Q: What does HSE06@PBE give for Hf2Si3C5 (P3m1) (+3% biaxial strain in the (11-20) plane, other dimensions held)?
A: The calculated band gap is 1.84 eV.